HSE06 with spin–orbit coupling gives Bi4As2S3 [P-3m1] a undoped Seebeck coefficient (900 K) of 30 μV/K. r2SCAN with spin–orbit coupling gives Ba3Bi2O6 [I4/mmm] (remark: The undoped crystal's own electrons and holes change the coefficient by 10 μV/K or more up to 10¹⁸ per cm³ at 600 K and up to 10¹⁹ at 900 K, and the second set's often at heavier doping and lower temperature too. Those values hang on the gap, and on giving electrons and holes the same relaxation time. r2SCAN usually makes a gap too narrow. HSE06 gives these bands a gap of 1.00 eV) a undoped Seebeck coefficient (a, 300 K) of 427 μV/K and a undoped Seebeck coefficient (c, 300 K) of -1218 μV/K. HSE06 with spin–orbit coupling gives Bi2O2S [Pnnm] a undoped Seebeck coefficient (a, 600 K) of -721 μV/K, a undoped Seebeck coefficient (b, 600 K) of -1054 μV/K and a undoped Seebeck coefficient (c, 600 K) of -385 μV/K. r2SCAN with spin–orbit coupling gives Ba2CaBi2 [Cmc21] (remark: The undoped crystal's own electrons and holes change the coefficient by 10 μV/K or more up to 10¹⁸ per cm³ at 900 K, and the second set's often at heavier doping and lower temperature too. Those values hang on the gap, and on giving electrons and holes the same relaxation time. r2SCAN usually makes a gap too narrow. HSE06 gives these bands a gap of 0.95 eV) a undoped Seebeck coefficient (c, 600 K) of -53 μV/K. r2SCAN with spin–orbit coupling predicts that Pb2Bi2Se5 [P-3m1] (remark: The undoped crystal's own electrons and holes change the coefficient by 10 μV/K or more up to 10¹⁸ per cm³ at 300 K, up to 10¹⁹ at 600 K and up to 10²⁰ at 900 K, and the second set's often at heavier doping and lower temperature too. Those values hang on the gap, and on giving electrons and holes the same relaxation time. r2SCAN usually makes a gap too narrow. HSE06 gives these bands a gap of 0.30 eV) has a undoped Seebeck coefficient (600 K) of 28 μV/K and a undoped Seebeck coefficient (900 K) of 59 μV/K. r2SCAN with spin–orbit coupling predicts that Ta2NiSe5 [Cmcm] (remark: The undoped crystal's own electrons and holes change the coefficient by 10 μV/K or more up to 10²⁰ per cm³ at 300 K, up to 10²¹ at 600 K and up to 10²¹ at 900 K, and the second set's often at heavier doping and lower temperature too. Those values, of which some even have their sign reversed, hang on the overlap, and on giving electrons and holes the same relaxation time. r2SCAN can close a real gap) has a undoped Seebeck coefficient (300 K) of -2 μV/K. HSE06 with spin–orbit coupling gives AgRhGeS4 [Imma] a undoped Seebeck coefficient (900 K) of -429 μV/K. r2SCAN with spin–orbit coupling gives Ba2Zn2Sb2O [P63/mmc] (remark: The undoped crystal's own electrons and holes change the coefficient by 10 μV/K or more up to 10¹⁹ per cm³ at 900 K, and the second set's often at heavier doping and lower temperature too. Those values hang on the gap, and on giving electrons and holes the same relaxation time. r2SCAN usually makes a gap too narrow. HSE06 gives these bands a gap of 0.85 eV) a undoped Seebeck coefficient (a, 300 K) of 186 μV/K.